| Crystal | Symmetry | Case | Method | Remark | Result |
|---|---|---|---|---|---|
| monoclinic ZrO$_{2}$ | - | N-on-O substitution, 3-fold Zr-coordinated O site, mean distance 2.09 Å, total magnetic moment 1 μB for q = +2 and 0 μB for q = +1, metastable configuration for q = +2 | HISS + one-dimensional multiphonon theory with HSE06 coupling | one charge is never the lowest (negative U); other routes probably dominate; such values missed their lab check badly, and real capture can be far faster | electron capture cross section by direct multiphonon emission at 300 K for the defect in charge state +2 2.1e-24 cm² |
| beta-Si$_{3}$N$_{4}$ | - | complex formed by a C-on-Si substitution and a Ge-on-Si substitution, M$_{tot}$ = 1 μ_B at q = -1, M$_{tot}$ = 0 μ_B at q = -2 | r2SCAN + one-dimensional multiphonon theory with HSE06 coupling | from an extrapolated curve; other routes probably dominate; such values missed their lab check badly, and real capture can be far faster | direct nonradiative multiphonon hole capture cross section at T = 300 K, initial charge state -2 5e-17 cm² |
| diamond cubic Si | - | complex formed by substitutional Bi and substitutional C, M$_{tot}$ = 1 μ_B at q = 0, M$_{tot}$ = 0 μ_B at q = -1 | HISS + one-dimensional multiphonon theory with HSE06 coupling | such values missed their lab check badly, and real capture can be far faster | electron capture cross section by direct multiphonon emission at 300 K for the defect in charge state 0 2.9e-14 cm² |
| 3C-SiC | F-43m, No. 216 | Zn-on-Si substitution, M$_{tot}$ = 1 μ_B at q = -1, M$_{tot}$ = 0 μ_B at q = -2 | DD-r2SCAN + one-dimensional multiphonon theory with HSE06 coupling | from an extrapolated curve; other routes probably dominate; such values missed their lab check badly, and real capture can be far faster | direct nonradiative multiphonon hole capture cross section at T = 300 K, initial charge state -2 7.4e-19 cm² |
| wurtzite GaN | P63mc | P on N's site next to a vacancy of N, net spin 1 μB at charge +2 and 0 μB at charge +1 | HSE06 + one-dimensional multiphonon theory | one charge is never the lowest (negative U); such values missed their lab check badly, and real capture can be far faster | direct nonradiative multiphonon hole capture cross section at T = 300 K, initial charge state +1 1.5e-17 cm²; direct nonradiative multiphonon hole capture cross section at T = 150 K, initial charge state +1 2.3e-18 cm²; direct nonradiative multiphonon hole capture cross section at T = 450 K, initial charge state +1 3.4e-17 cm²; nonradiative hole capture coefficient at 300 K, direct multiphonon emission, for a centre initially in charge state +1 1.5e-10 cm³/s; activation energy of the hole capture cross section near 300 K for charge state +1 0.06 eV |
| tetragonal GeO$_{2}$ | - | Cd-on-Ge substitution, M$_{tot}$ = 1 μ_B at q = -1, M$_{tot}$ = 0 μ_B at q = -2 | r2SCAN + one-dimensional multiphonon theory with HSE06 coupling | from an extrapolated curve; other routes probably dominate; such values missed their lab check badly, and real capture can be far faster | direct nonradiative multiphonon hole capture cross section at T = 300 K, initial charge state -2 4.3e-20 cm² |
| rutile (TiO$_{2}$) | - | Ir-on-Ti substitution, M$_{tot}$ = 2 μ_B at q = +3, M$_{tot}$ = 3 μ_B at q = +2 | HSE06 + one-dimensional multiphonon theory | the spin is unsure; depends on the cell's size; the host also self-traps holes; other routes probably dominate; such values missed their lab check badly, and real capture can be far faster | direct nonradiative multiphonon hole capture cross section at T = 300 K, initial charge state +2 1.4e-20 cm²; direct nonradiative multiphonon hole capture cross section at T = 150 K, initial charge state +2 1.7e-20 cm²; direct nonradiative multiphonon hole capture cross section at T = 450 K, initial charge state +2 1.2e-20 cm²; nonradiative hole capture coefficient at 300 K, direct multiphonon emission, for a centre initially in charge state +2 1e-13 cm³/s; activation energy of the hole capture cross section near 300 K for charge state +2 -0.01 eV |
| tetragonal SrTiO$_{3}$ | - | Ni-on-Ti substitution, M$_{tot}$ = 0 μ_B at q = 0, M$_{tot}$ = 1 μ_B at q = -1 | DD-r2SCAN + one-dimensional multiphonon theory with HSE06 coupling | one charge is never the lowest (negative U); depends on the cell's size; may include a distortion of the host itself; other routes probably dominate; such values missed their lab check badly, and real capture can be far faster | direct nonradiative multiphonon hole capture cross section at T = 300 K, initial charge state -1 1.8e-15 cm² |
| monoclinic HfO$_{2}$ | - | complex formed by a Sr-on-Hf substitution and an O-site vacancy, O site surrounded by 3 Hf atoms averaging 2.08 Å away, m$_{tot}$(q = -1) = 1 μB, m$_{tot}$(q = -2) = 0 μB | DD-r2SCAN + one-dimensional multiphonon theory with HSE06 coupling | other routes probably dominate; such values missed their lab check badly, and real capture can be far faster | electron capture cross section by direct multiphonon emission at 300 K for the defect in charge state -1 7.1e-19 cm² |
| corundum (Al$_{2}$O$_{3}$) | - | complex formed by a C-on-Al substitution and an O-site vacancy, M$_{tot}$ = 1 μ_B at q = +2, M$_{tot}$ = 0 μ_B at q = +1 | HISS + one-dimensional multiphonon theory with HSE06 coupling | one charge is never the lowest (negative U); a lower electronic state was found; one vibration describes it poorly; such values missed their lab check badly, and real capture can be far faster | direct nonradiative multiphonon hole capture cross section at T = 300 K, initial charge state +1 1.1e-19 cm² |
| 2H-AlN | - | Li-on-Al substitution, M$_{tot}$ = 3 μ_B at q = +1, M$_{tot}$ = 2 μ_B at q = 0, metastable state at q = 0 | DD-r2SCAN + one-dimensional multiphonon theory with HSE06 coupling | the spin is unsure; the carrier changes its orbital on the way; from an extrapolated curve; such values missed their lab check badly, and real capture can be far faster | direct nonradiative multiphonon hole capture cross section at T = 300 K, initial charge state 0 1.2e-14 cm² |
| zincblende GaAs | F-43m, No. 216 | complex formed by a Zn-on-Ga substitution and a Ga-site vacancy, M$_{tot}$ = 2 μ_B at q = 0, M$_{tot}$ = 1 μ_B at q = -1 | HISS + one-dimensional multiphonon theory with HSE06 coupling | the same atoms are lower as another defect; it has rearranged away from the named sites; one vibration describes it poorly; from an extrapolated curve; near or past the s-wave limit, so it only shows fast capture; such values missed their lab check badly, and real capture can be far faster | direct nonradiative multiphonon hole capture cross section at T = 300 K, initial charge state -1 7.6e-14 cm² |